According to r²SCAN, Au2Pt3 in R-3m has a reflectance (450 nm) of 62 %, a reflectance (550 nm) of 67 %, a reflectance (633 nm) of 70 % and a reflectance (650 nm) of 71 %.

According to r²SCAN, NiFe2Cr in I4/mmm has a reflectance (450 nm) of 60 %, a reflectance (550 nm) of 60 %, a reflectance (633 nm) of 60 % and a reflectance (650 nm) of 60 %.

At the r²SCAN level, Y2MgIr2 in C2/c shows a reflectance (450 nm) of 49 %, a reflectance (550 nm) of 48 %, a reflectance (633 nm) of 51 % and a reflectance (650 nm) of 52 %.

According to r²SCAN, BaAu2GaGe in P4/nmm has a reflectance (450 nm) of 48 %, a reflectance (550 nm) of 57 %, a reflectance (633 nm) of 58 % and a reflectance (650 nm) of 58 %.